* HfNbSe3Te (Pm, no. 6): r2SCAN+rVV10 unit-cell parameter a 6.349 Å, b-axis length 3.656 Å, unit-cell parameter c 12.77 Å, mass per unit volume 7.124 g/cm³, mean NN distance 2.655 Å, β (conventional cell) 90.11 degrees
* RuCoCu2 (P4/mmm), Ag substituting for Ru, 1 in 9: r²SCAN unit-cell parameter a 2.530 Å, unit-cell parameter c 7.634 Å, average distance from the impurity site to the 12 nearest atoms 2.660 Å, atomic volume change ΔΩ/Ω0 0.595 %
* ScCo2BSi (I4mm, no. 107): vdW-DF2 D(E) averaged from about 0.2 eV below to about 0.2 eV above EF 0.399 states/eV per atom
* antiperovskite Rb3AuO, Cl replacing O (Cl_O), sublattice concentration 1/7: r²SCAN ΔE_sub -1.13 eV
* YSeF (P4/nmm), neutral F vacancy, 24-atom cell, from the pure elements: GGA-PBEsol energy of formation 5.79 eV
* intermetallic LaRhGa (P4/nmm, no. 129): WC D(E) averaged from about 0.2 eV below to about 0.2 eV above EF 0.768 states/eV per atom
* strontium calcium tungsten oxide (SrCaW2O8) (P2, no. 3): GGA-PBEsol mean nearest-neighbour (NN) distance of strontium for a coordination number of 8 2.548 Å, mean nearest-neighbour (NN) distance of calcium for a coordination number of 8 2.503 Å
* Sr2CrNbO6 (C2/m), neutral O vacancy (5-fold site), 30-atom cell, from the pure elements: GGA-PBEsol (remark: not the ground state) energy of formation 5.50 eV